First-principles data

[r2SCAN+rVV10] epitaxial Re strained to the in-plane lattice of Ag(100) (remark: this method missed its lab check on wetting): ΔE per atom for adding monolayer 1 from unstrained bulk metal (< 0 for wetting) = 3.04 eV, layer-resolved formation energy per atom, ML 2, relative to unstrained bulk metal = -0.89 eV, layer-resolved formation energy per atom, ML 3, relative to unstrained bulk metal = 0.78 eV, energy per unit area to cover the bare substrate with one monolayer taken from the bulk metal = 5.86 J m-2, binding energy per atom of the first monolayer relative to free atoms (positive = bound) = 4.92 eV, overlayer-to-subsurface energy difference per atom, E_sub − E_surf, for the first ML capped by one substrate layer = -0.82 eV